GaCr5Se8 (gallium chromium selenide) (F-43m, #216) (temp. 300 K) was studied in r2SCAN meta-GGA (remark: metallic, and in good metals electrons carry most of the heat; the lattice part leaves out scattering by electrons, so may be too high), where its lattice thermal conductivity equals 8.8 W/(m K), its isotopically pure lattice thermal conductivity equals 9.0 W/(m K), its lattice thermal conductivity in 100 nm grains equals 4.3 W/(m K), its lattice thermal diffusivity equals 4.8 mm²/s, its isochoric heat capacity equals 1.82 MJ/(m³ K) and its heat capacity weighted anharmonic linewidth percent of frequency equals 0.84.

Sr2SiSe4 (Ama2) (at 300 K) was studied in r2SCAN+rVV10, where its lattice thermal conductivity equals 0.67 W/(m K), its isotopically pure lattice thermal conductivity equals 0.70 W/(m K), its lattice thermal conductivity in 100 nm grains equals 0.59 W/(m K), its lattice thermal diffusivity equals 0.49 mm²/s, its isochoric heat capacity equals 1.37 MJ/(m³ K) and its heat capacity weighted anharmonic linewidth percent of frequency equals 3.5.

Gd2IrO6 (gadolinium iridium oxide) (P212121, #19) (temp. 600 K) was studied in r2SCAN meta-GGA, where its lattice thermal conductivity equals 2.0 W/(m K), its isotopically pure lattice thermal conductivity equals 2.0 W/(m K), its lattice thermal conductivity in 100 nm grains equals 1.6 W/(m K), its lattice thermal diffusivity equals 0.71 mm²/s, its isochoric heat capacity equals 2.88 MJ/(m³ K) and its heat capacity weighted anharmonic linewidth percent of frequency equals 3.9.

Within r2SCAN meta-GGA, Sr3CdIrO6 (strontium cadmium iridium oxide) (R-3c, #167) (temp. 300 K) is found to have a lattice thermal conductivity (a) of 3.5 W/(m K), a lattice thermal conductivity (b) of 3.5 W/(m K) and a lattice thermal conductivity (c) of 5.2 W/(m K).

Ge3S2Se (P21/m, #11) (temp. 600 K) was studied in r2SCAN+rVV10, where its lattice thermal conductivity equals 1.0 W/(m K), its isotopically pure lattice thermal conductivity equals 1.0 W/(m K), its lattice thermal conductivity in 100 nm grains equals 0.96 W/(m K), its lattice thermal diffusivity equals 0.55 mm²/s, its isochoric heat capacity equals 1.88 MJ/(m³ K) and its heat capacity weighted anharmonic linewidth percent of frequency equals 7.8.

Within r2SCAN meta-GGA, SrTaAsO6 (P312) (at 600 K) is found to have a lattice thermal conductivity (a) of 3.1 W/(m K), a lattice thermal conductivity (b) of 3.1 W/(m K) and a lattice thermal conductivity (c) of 1.7 W/(m K).

Mg3CdSe4 (P-43m) (at 300 K) was studied in r2SCAN+rVV10, where its lattice thermal conductivity equals 8.5 W/(m K), its isotopically pure lattice thermal conductivity equals 8.9 W/(m K), its lattice thermal conductivity in 100 nm grains equals 4.5 W/(m K), its lattice thermal diffusivity equals 5.9 mm²/s, its isochoric heat capacity equals 1.45 MJ/(m³ K) and its heat capacity weighted anharmonic linewidth percent of frequency equals 0.83.

Within r2SCAN+U, CaMg14CoO16 (calcium magnesium cobalt oxide) (P4/mmm, #123) (temp. 600 K) is found to have a lattice thermal conductivity (a) of 10 W/(m K), a lattice thermal conductivity (b) of 10 W/(m K) and a lattice thermal conductivity (c) of 9.5 W/(m K).

Within r2SCAN+U+rVV10, CrCl3 (C2/m) (at 600 K) is found to have a lattice thermal conductivity of 3.8 W/(m K), an isotopically pure lattice thermal conductivity of 3.8 W/(m K), a lattice thermal conductivity in 100 nm grains of 3.0 W/(m K), a lattice thermal diffusivity of 2.1 mm²/s, an isochoric heat capacity of 1.81 MJ/(m³ K) and a heat capacity weighted anharmonic linewidth percent of frequency of 2.0.

GaMoO4 (gallium molybdenum oxide) (I41md, #109) (temp. 600 K) was studied in r2SCAN+U, where its lattice thermal conductivity equals 5.9 W/(m K), its isotopically pure lattice thermal conductivity equals 5.9 W/(m K), its lattice thermal conductivity in 100 nm grains equals 4.5 W/(m K), its lattice thermal diffusivity equals 1.6 mm²/s, its isochoric heat capacity equals 3.57 MJ/(m³ K) and its heat capacity weighted anharmonic linewidth percent of frequency equals 4.0.

YMgCrS4 (yttrium magnesium chromium sulfide) (Imma, #74) (temp. 600 K) was studied in r2SCAN meta-GGA, where its lattice thermal conductivity equals 4.1 W/(m K), its isotopically pure lattice thermal conductivity equals 4.1 W/(m K), its lattice thermal conductivity in 100 nm grains equals 2.6 W/(m K), its lattice thermal diffusivity equals 2.2 mm²/s, its isochoric heat capacity equals 1.86 MJ/(m³ K) and its heat capacity weighted anharmonic linewidth percent of frequency equals 2.4.

BiClO2Sr (Cmcm, #63) (temp. 600 K) was studied in r2SCAN meta-GGA, where its lattice thermal conductivity equals 1.6 W/(m K), its isotopically pure lattice thermal conductivity equals 1.6 W/(m K), its lattice thermal conductivity in 100 nm grains equals 1.4 W/(m K), its lattice thermal diffusivity equals 0.78 mm²/s, its isochoric heat capacity equals 1.99 MJ/(m³ K) and its heat capacity weighted anharmonic linewidth percent of frequency equals 7.6.

PbAs2O4 (P21/c) (at 600 K) was studied in r2SCAN meta-GGA, where its lattice thermal conductivity (a) equals 0.72 W/(m K), its lattice thermal conductivity (b) equals 0.66 W/(m K) and its lattice thermal conductivity (c) equals 0.69 W/(m K).

BaCuSi2O6 (I41/acd) (at 600 K) was studied in r2SCAN meta-GGA, where its lattice thermal conductivity (a) equals 1.8 W/(m K), its lattice thermal conductivity (b) equals 1.8 W/(m K) and its lattice thermal conductivity (c) equals 0.50 W/(m K).

Within r2SCAN+U, PdCr2O6 (palladium chromium oxide) (Pnnm, #58) (temp. 300 K) is found to have a lattice thermal conductivity of 30 W/(m K), an isotopically pure lattice thermal conductivity of 30 W/(m K), a lattice thermal conductivity in 100 nm grains of 15 W/(m K), a lattice thermal diffusivity of 10 mm²/s, an isochoric heat capacity of 2.87 MJ/(m³ K) and a heat capacity weighted anharmonic linewidth percent of frequency of 0.65.

Within r2SCAN meta-GGA, cristobalite-type BO4P (I-4, #82) (temp. 600 K) is found to have a lattice thermal conductivity of 22 W/(m K), an isotopically pure lattice thermal conductivity of 22 W/(m K), a lattice thermal conductivity in 100 nm grains of 16 W/(m K), a lattice thermal diffusivity of 7.1 mm²/s, an isochoric heat capacity of 3.14 MJ/(m³ K) and a heat capacity weighted anharmonic linewidth percent of frequency of 1.5.

CaF4La2S2 (I4/mmm, #139) (temp. 300 K) was studied in r2SCAN meta-GGA, where its lattice thermal conductivity equals 3.8 W/(m K), its isotopically pure lattice thermal conductivity equals 3.8 W/(m K), its lattice thermal conductivity in 100 nm grains equals 2.8 W/(m K), its lattice thermal diffusivity equals 1.7 mm²/s, its isochoric heat capacity equals 2.18 MJ/(m³ K) and its heat capacity weighted anharmonic linewidth percent of frequency equals 3.0.

Within r2SCAN+rVV10, In2S2Te2Zn (P1, #1) (temp. 600 K) is found to have a lattice thermal conductivity (a) of 2.0 W/(m K), a lattice thermal conductivity (b) of 2.5 W/(m K) and a lattice thermal conductivity (c) of 2.9 W/(m K).

BaNb2O6 (barium niobium oxide) (C2/m, #12) (temp. 300 K) was studied in r2SCAN meta-GGA, where its lattice thermal conductivity equals 3.7 W/(m K), its isotopically pure lattice thermal conductivity equals 3.7 W/(m K), its lattice thermal conductivity in 100 nm grains equals 2.7 W/(m K), its lattice thermal diffusivity equals 1.8 mm²/s, its isochoric heat capacity equals 2.03 MJ/(m³ K) and its heat capacity weighted anharmonic linewidth percent of frequency equals 3.7.

Within r2SCAN meta-GGA, Lu2MgS4 (lutetium magnesium sulfide) (Fd-3m, #227) (temp. 300 K) is found to have a lattice thermal conductivity of 8.9 W/(m K), an isotopically pure lattice thermal conductivity of 8.9 W/(m K), a lattice thermal conductivity in 100 nm grains of 3.8 W/(m K), a lattice thermal diffusivity of 5.5 mm²/s, an isochoric heat capacity of 1.61 MJ/(m³ K) and a heat capacity weighted anharmonic linewidth percent of frequency of 1.1.

orthorhombic NiGe (Pnma) (at 600 K) was studied in r2SCAN meta-GGA (remark: metallic, and in good metals electrons carry most of the heat; by r2SCAN, their part is 67 W/(m K) at 300 K; the lattice part leaves out scattering by electrons, so may be too high), where its lattice thermal conductivity (a) equals 4.1 W/(m K), its lattice thermal conductivity (b) equals 3.1 W/(m K) and its lattice thermal conductivity (c) equals 3.2 W/(m K).

FeIn2Se3Te (P1, #1) (temp. 600 K) was studied in r2SCAN+rVV10, where its lattice thermal conductivity equals 1.5 W/(m K), its isotopically pure lattice thermal conductivity equals 1.5 W/(m K), its lattice thermal conductivity in 100 nm grains equals 1.1 W/(m K), its lattice thermal diffusivity equals 1.0 mm²/s, its isochoric heat capacity equals 1.43 MJ/(m³ K) and its heat capacity weighted anharmonic linewidth percent of frequency equals 3.1.

Ca4MgTe5 (calcium magnesium telluride) (R-3m, #166) (temp. 300 K) was studied in r2SCAN+rVV10, where its lattice thermal conductivity (a) equals 3.6 W/(m K), its lattice thermal conductivity (b) equals 3.6 W/(m K) and its lattice thermal conductivity (c) equals 4.3 W/(m K).

CaO (calcium oxide) (P63/mmc, #194) (temp. 600 K) was studied in r2SCAN meta-GGA, where its lattice thermal conductivity equals 19 W/(m K), its isotopically pure lattice thermal conductivity equals 19 W/(m K), its lattice thermal conductivity in 100 nm grains equals 13 W/(m K), its lattice thermal diffusivity equals 8.0 mm²/s, its isochoric heat capacity equals 2.41 MJ/(m³ K) and its heat capacity weighted anharmonic linewidth percent of frequency equals 2.8.